Calculations on a single P-for-Si substitution 2.8 Å deep in the Si/Ti-terminated C54-TiSi2(131) slab (axes a < b < c) with RPBE on rescaled rev-vdW-DF2 geometries (remark: the same calculation in rev-vdW-DF2 missed its lab check on pure metals) yield a substitution energy of P for Si (P referenced to gas-phase PH3 minus 3/2 H2, Si to solid Si) of -0.24 eV and an impurity segregation energy, E(this site) − E(same site type 4.6 Å deep) of 0.01 eV.

With RPBE on rescaled rev-vdW-DF2 geometries, we obtain for one Ni atom in Cu(111) (substitutional site, top surface layer) (remark: the same calculation in rev-vdW-DF2 missed its lab check on pure metals) a substitutional incorporation energy of Ni from its ferromagnetic elemental solid, with the displaced Cu placed in solid Cu of 0.18 eV and an impurity segregation energy, E(this site) − E(same site type 4.1 Å deep) of 0.23 eV.

With RPBE on rescaled rev-vdW-DF2 geometries, we obtain for As substituting for one Mo atom at a depth of 1.1 Å in Si-terminated tetragonal MoSi2(112) (As relaxes off the site) (remark: the same calculation in rev-vdW-DF2 missed its lab check on pure metals; metastable, as the impurity lies lower away from the site) a substitution energy of As for Mo (As referenced to gas-phase AsH3 minus 3/2 H2, Mo to solid Mo) of 1.94 eV and an impurity segregation energy, E(this site) − E(same site type 5.0 Å deep) of -2.48 eV.

Calculations on Ni/Si-terminated NiSi(010) with one Ni atom 5.0 Å below the surface replaced by Sn (axes b < a < c) with rev-vdW-DF2 (remark: this method missed its lab check on pure metals) yield a substitution energy (Sn taken from solid α-Sn, Ni returned to ferromagnetic solid Ni) of 3.97 eV.

Calculations on Co in place of one Ir atom in the top plane of the stepped Ir(211) surface with BEEF-vdW on rescaled rev-vdW-DF2 geometries (remark: the same calculation in rev-vdW-DF2 missed its lab check on pure metals) yield a substitutional incorporation energy of Co from its ferromagnetic elemental solid, with the displaced Ir placed in solid Ir of -0.11 eV and an impurity segregation energy, E(this site) − E(same site type 4.6 Å deep) of -0.27 eV.